First-principles data

bare RuAl(110), surface Ru atom (bonded to H, 6 Al and 4 Ru, and to C and In of the adsorbate; 0.2 Å above the adsorbate-free surface's top heavy atom; one of 2 alike) beside intact adsorbed InMe3, coverage 1.00 per nm²; RPBE ΔSCF on r2SCAN+rVV10 geometries (remark: its lab check passed, but had no case like this; at best metastable, as a reacted form is lower); XPS chemical shift of Ru 3d5/2 from the substrate component: 0.23 eV